Formula	Space group	Theory	Remark	Total-energy difference E − E_P63/mmc [meV per atom]
BN	No. 187	r²SCAN+rVV10	doubtful: it includes the strain energy of another functional's geometry	-2.79